With r2SCAN meta-GGA, we obtain for B4 Np1 Ru1 [#55] a mass per unit volume of 10.27 g/cm³, a decomposition energy ΔE_d (compound minus competing phases) of -59 meV atom⁻¹, a cohesive energy per atom of 6.50 eV/atom and an electronic DOS g(E_F) of 0.42 per eV per atom.